DFT results

* In2GaAlSbP3 (Pm, monoclinic): DFT (LDA) (remark: doubtful: it includes the strain energy of another functional's geometry) energy of mixing from Ga3AlSbP3 and In3AlSbP3 in the Pm structure -21.08 meV/atom